{"formula": "unsupported (010) nanosheet of 9 cation layers taken from the θ polymorph of Al2O3 (C2/m)", "case": "indexed with a = 11.8 Å, b = 2.9 Å, c = 5.6 Å, no adsorbates", "xc": "r²SCAN+rVV10", "remark": "the same calculation in HSE06 missed its lab check; the k-mesh can miss a band edge", "ionisation energy (from the bulk band edge, mean of both faces) [eV]": 7.57}